Computed values

Crystal	Case	Functional	Remark	Result
HF on F-precovered (12.3 F/nm²) Ru/Si-terminated CsCl-type RuSi(110)	lateral cell area: 0.97 nm²	RPBE//rev-vdW-DF2	the same calculation in rev-vdW-DF2 missed its lab check on clean surfaces; the surface itself rearranges; the layer rearranges into a lower form than its reference; the layer has a lower arrangement that the search missed; may include a further rebuilding of the surface	ΔE$_{ads}$ (negative for stable adsorption) 0.25 eV; adsorption energy difference from the bare surface (positive if weaker) 0.30 eV
a-InGaZnO$_{4}$ (low density, 5.53 g/cc)	O atom (neighbours Zn at 1.89 Å (which has 4 O), Zn at 1.91 Å (4 O), In at 2.13 Å (6 O)), quenched structure 8, no defects, broadening of 1 eV, energy axis shifted so the ZnO peak matches experiment	LAK with a full core hole on r2SCAN geometries	not checked against measurements; a learned potential made the glass	O K-edge absorption cross section at the 1st of 3 peaks 0.91 Mb; maximum cross-section σ$_{max}$ of O K-edge absorption peak 2 of 3 0.84 Mb; peak absorption cross section σ$_{peak}$ at the oxygen K edge (3rd peak out of 3) 0.66 Mb